1. hexagonal CaAuGe (P-6m2, No. 187), lattice fixed to that of BaAuGe: M06-SX calculated bandgap 0.0 eV
2. orthorhombic La2Pt2Mg (Immm, No. 71): WC calculated bandgap 0.0 eV
3. rutile HfO2, pressure: 2.5 GPa: MS-PBEl calculated bandgap 4.3 eV [experiment: HfO2 (phase not stated) at ambient pressure: band gap = 5.8 eV (approximate)]
4. Li3PO4 (P-3m1): rVV10 calculated bandgap 5.2 eV [experiment: Li3PO4 (γ, Pnma): band gap = 8.0 eV (single crystal)]